Simulation summary

1. the reaction NH3* → NH2* + H* on Al/Ni-terminated NiAl(110): RPBE//rev-vdW-DF2 activation energy (Ea) relative to the adsorbed reactant state 1.26 eV, ETS relative to the gas-phase reactant 0.78 eV
2. BH2* → BH* + H* on Rh(211): optB88-vdW//rev-vdW-DF2 (remark: the same calculation in rev-vdW-DF2 missed its lab check) activation energy (Ea) relative to the adsorbed reactant state 0.02 eV
3. Si(CH3)2* → SiCH3* + CH3* on Ni(111): rev-vdW-DF2 (remark: this method missed its lab check) activation energy (Ea) relative to the adsorbed reactant state 0.48 eV
4. SiH3F* → SiH3* + F* on Mo(111): rev-vdW-DF2 (remark: this method missed its lab check; it probably has a faster way to split; DFT didn't follow the whole path) activation energy (Ea) relative to the adsorbed reactant state 0.13 eV, ETS relative to the gas-phase reactant -1.35 eV
5. OOH* → OH* + O* on Cu(111): optB88-vdW//rev-vdW-DF2 (remark: the same calculation in rev-vdW-DF2 missed its lab check) activation energy (Ea) relative to the adsorbed reactant state 0.00 eV
6. cyclo[C(CC)CHCHCHCHCH]_ads → cyclo[C(CC)CCHCHCHCH]_ads + H_ads at the ruthenium (10-15) surface: r²SCAN+rVV10//rev-vdW-DF2 (remark: the same calculation in rev-vdW-DF2 missed its lab check) activation energy (Ea) relative to the adsorbed reactant state 0.71 eV
7. IrSi(011) surface reaction cyclo[C(CH2CH3)(SiI2)CHCHCHCH]* → cyclo[C(CH2CH3)(SiI)CHCHCHCH]* + I* (silicon termination, unit cell with b < a < c): RPBE//rev-vdW-DF2 activation energy (Ea) relative to the adsorbed reactant state 0.09 eV
8. CH2* → CH* + H* on Pt(111): rev-vdW-DF2 (remark: this method missed its lab check) activation energy (Ea) relative to the adsorbed reactant state 0.18 eV
9. splitting of chemisorbed W(CH3)6 into adsorbed W(CH2)(CH3)5 and a hydrogen adatom on Si-terminated WSi2(112) with the tetragonal structure: r²SCAN+rVV10//rev-vdW-DF2 (remark: the same calculation in rev-vdW-DF2 missed its lab check; only an estimate, as no saddle converged) activation energy (Ea) relative to the adsorbed reactant state 0.63 eV, ETS relative to the gas-phase reactant 0.03 eV
10. CHCH2OH* → CCH2OH* + H* on Ir(111): RPBE//rev-vdW-DF2 activation energy (Ea) relative to the adsorbed reactant state 0.28 eV
11. the reaction cyclo[CH(SiCl)CHCHCHCH]* → cyclo[CH(Si)CHCHCHCH]* + Cl* on Si-terminated CoSi2(111): RPBE//rev-vdW-DF2 activation energy (Ea) relative to the adsorbed reactant state 0.49 eV
12. surface reaction Al(CH3)BrCl* → Al(CH3)Br* + Cl* on the Al-terminated γ-TiAl(110) surface: optB88-vdW//rev-vdW-DF2 (remark: the same calculation in rev-vdW-DF2 missed its lab check) activation energy (Ea) relative to the adsorbed reactant state 0.21 eV, ETS relative to the gas-phase reactant -1.55 eV
13. splitting of chemisorbed SiBr2Cl into adsorbed SiBrCl and a bromine adatom on Si-terminated MoSi2(112) with the tetragonal structure: RPBE//rev-vdW-DF2 activation energy (Ea) relative to the adsorbed reactant state 0.45 eV
14. CHNCHC(ads) → CCHNC(ads) + H(ads) on CoSi(100) with mixed Co/Si termination: rev-vdW-DF2 (remark: this method missed its lab check) activation energy (Ea) relative to the adsorbed reactant state 0.99 eV
15. Ir(CH2CHCH2)(CO)3(ads) → Ir(CH2CHCH)(CO)3(ads) + H(ads) on IrAl(110) with mixed Al/Ir termination: RPBE//rev-vdW-DF2 activation energy (Ea) relative to the adsorbed reactant state 0.90 eV, ETS relative to the gas-phase reactant -0.79 eV
16. AlCl2I(ads) → AlClI(ads) + Cl(ads) on Al3Sc(111) with mixed Al/Sc termination: RPBE//rev-vdW-DF2 activation energy (Ea) relative to the adsorbed reactant state 0.36 eV, ETS relative to the gas-phase reactant -0.83 eV
17. the reaction cyclo[C(CH2CH3)(SiH3)CHCHCHCH]* → (EtCp)* + SiH3* on Si-terminated NiSi2(111): r²SCAN+rVV10//rev-vdW-DF2 (remark: the same calculation in rev-vdW-DF2 missed its lab check) activation energy (Ea) relative to the adsorbed reactant state 0.84 eV, ETS relative to the gas-phase reactant -0.13 eV
18. Mo(NH3)F_ads → MoF_ads + NH3_ads on Mo2N(001) (β phase, Mo/N surface termination): optB88-vdW//rev-vdW-DF2 (remark: the same calculation in rev-vdW-DF2 missed its lab check) activation energy (Ea) relative to the adsorbed reactant state 0.26 eV
19. the reaction Ta(NH)I2* → Ta(NH)I* + I* on N-terminated ε-TaN(10-11): r²SCAN+rVV10//rev-vdW-DF2 (remark: the same calculation in rev-vdW-DF2 missed its lab check) activation energy (Ea) relative to the adsorbed reactant state 0.29 eV
20. the reaction Al(CH3CH(CH2)CH3)F2* → Al(CH3CH(CH2)CH3)F* + F* on Al-terminated RuAl(100): optB88-vdW//rev-vdW-DF2 (remark: the same calculation in rev-vdW-DF2 missed its lab check) activation energy (Ea) relative to the adsorbed reactant state 1.02 eV, ETS relative to the gas-phase reactant -1.67 eV
21. the reaction NH* → H* + N* on W(110): RPBE//rev-vdW-DF2 activation energy (Ea) relative to the adsorbed reactant state 1.24 eV
22. the reaction CHNH2* → CHNH* + H* on Si-terminated NbSi2(10-12): RPBE//rev-vdW-DF2 (remark: the surface itself rearranges) activation energy (Ea) relative to the adsorbed reactant state 1.03 eV
23. the reaction cyclo[C(CH2CH3)(SiCl)CHCHCHCH]* → (EtCp)* + SiCl* on Ru/Si-terminated CsCl-type RuSi(110): rev-vdW-DF2 (remark: this method missed its lab check) activation energy (Ea) relative to the adsorbed reactant state 0.69 eV
24. elementary step CH3CH(CH3)O* → CH3C(CH3)O* + H* over the silicon-terminated (021) facet of C49-phase TiSi2 (axis convention a < c < b): r²SCAN+rVV10//rev-vdW-DF2 (remark: the same calculation in rev-vdW-DF2 missed its lab check) activation energy (Ea) relative to the adsorbed reactant state 1.72 eV
25. the reaction Ta(CH3C(CH2)(CH3)N)* → Ta* + CH3C(CH2)(CH3)N* on Al-terminated Al3Ta(110): rev-vdW-DF2 (remark: this method missed its lab check; the surface itself rearranges) activation energy (Ea) relative to the adsorbed reactant state 2.09 eV
26. the reaction cyclo[CH(SiI3)CHCHCHCH]* → (Cp)* + SiI3* on Si-terminated MnP-type RhSi(011) (axes b < a < c): r²SCAN+rVV10//rev-vdW-DF2 (remark: the same calculation in rev-vdW-DF2 missed its lab check; a reactant or product has no intact minimum) activation energy (Ea) relative to the adsorbed reactant state 1.34 eV, ETS relative to the gas-phase reactant -0.80 eV
27. splitting of chemisorbed CH3C into adsorbed CH2C and a hydrogen adatom on Si-terminated Mo3Si(110): optB88-vdW//rev-vdW-DF2 (remark: the same calculation in rev-vdW-DF2 missed its lab check) activation energy (Ea) relative to the adsorbed reactant state 0.61 eV
28. reaction Al(N(CH3)2)(Me-amd)* → Al(Me-amd)* + N(CH3)2* on Al-terminated θ-CuAl2(001), Me-amd: N,N'-dimethylacetamidinate: RPBE//rev-vdW-DF2 activation energy (Ea) relative to the adsorbed reactant state 0.61 eV
29. CHCC* → CH* + C2* on Co(0001): optB88-vdW//rev-vdW-DF2 (remark: the same calculation in rev-vdW-DF2 missed its lab check) activation energy (Ea) relative to the adsorbed reactant state 1.03 eV
30. reaction cyclo[CH2CH2CHCHCH]* → CpH* + H* on Sc/Si-terminated ScSi(010) (axes c < a < b): RPBE//rev-vdW-DF2 (remark: the barrier may be too low, as DFT didn't follow the whole path) activation energy (Ea) relative to the adsorbed reactant state 0.97 eV
31. OH* dissociation to H* and O* on the Ni/Si-terminated NiSi(111) surface: r²SCAN+rVV10//rev-vdW-DF2 (remark: the same calculation in rev-vdW-DF2 missed its lab check) activation energy (Ea) relative to the adsorbed reactant state 1.00 eV
32. reaction Hf(N(CH3)2)(NH3)* → Hf(HN(CH3)2)(NH2)* on Hf/N-terminated HfN(100): rev-vdW-DF2 (remark: this method missed its lab check; the program warned about an electronic state; further bonds break past the saddle) activation energy (Ea) relative to the adsorbed reactant state 1.10 eV